r2SCAN run on Cd3Tb in P63/mmc finished: formation enthalpy = -0.34 eV atom⁻¹
r2SCAN run on Al3Au2Sr in C2/m finished: formation enthalpy = -0.61 eV atom⁻¹
r2SCAN run on Pt2CoV in P4/mmm finished: formation enthalpy = -0.43 eV atom⁻¹
r2SCAN run on BeCdGe2As4 in I-4 finished: formation enthalpy = -0.16 eV atom⁻¹
r2SCAN run on Fe4YGe2 in Pnnm finished: formation enthalpy = -0.30 eV atom⁻¹
r2SCAN run on N2H8NaAlF6 in Fm-3m finished: formation enthalpy = -1.84 eV atom⁻¹
r2SCAN run on Cu5Ca in P6/mmm finished: formation enthalpy = -0.12 eV atom⁻¹
r2SCAN run on Hf4C3N in R-3m finished: formation enthalpy = -1.36 eV atom⁻¹
r2SCAN+rVV10 run on Al2Mg2Po5 in P-3m1 finished: formation enthalpy = -0.45 eV atom⁻¹
r2SCAN run on Al16Pd7Zr6 in Fm-3m finished: formation enthalpy = -0.80 eV atom⁻¹
HSE06 run on beta-silicon triboride finished: formation enthalpy = -0.04 eV atom⁻¹
r2SCAN+rVV10 run on SbBO3 in C2/c finished: formation enthalpy = -1.94 eV atom⁻¹